First-principles data

Na2HgTe2 (I4/mmm) was studied in HSE06 hybrid DFT, where its mean atomic volume equals 37 Å3/atom.